First-principles data

Compound	Symmetry	Theory	Shear modulus [GPa]	Elastic modulus [GPa]
Al2 O7 Si1 Sr2	Cmm2	DFT (r2SCAN)	55	140
In6 Pd1 Sn2	C2	r2SCAN+rVV10	13	36
MnCoAl5	P4/mmm	DFT (r2SCAN)	72	176
Hf1 S2	P-3m1	DFT (r2SCAN)	21	49
Co1 Mn6 Ru1	Cmmm	DFT (r2SCAN)	76	187
Ge2 Si2 Sm3	Immm	DFT (r2SCAN)	56	139
As1 B1 Ba3 O3	P63/mmc	DFT (r2SCAN)	30	74
La5 Na1 Te8	I-4	DFT (r2SCAN)	24	62
Ag1 Ga1 Se1 Te1	Cc	DFT (r2SCAN)	18	48
Ag3 S4 Ta1	P-43m	DFT (r2SCAN)	11	28
Be2SnSiP4	I-4	DFT (r2SCAN)	63	154
In3 N2 Sr7	Cmmm	DFT (PBEsol)	23	58